| crystal | symmetry | system | theory | remark | displacement d_max of the most displaced host atom [Å] |
|---|---|---|---|---|---|
| langasite-type Ba3Fe3Si2TaO14 | - | Fe_i^{0}, 46-atom supercell | r²SCAN | not the ground state | 0.758 |
| As5 Mo4 P3 | Cm, #8 | O_i^{0}, 36-atom supercell | r²SCAN | - | 0.455 |
| Mn1 Si2 Zr6 | P31m, #157 | Mn_i^{0}, 27-atom supercell | r²SCAN | - | 1.284 |
| Co1 Hf3 | Cmcm, #63 | V_Hf^{0} (14-fold site), 24-atom supercell | r²SCAN | - | 0.143 |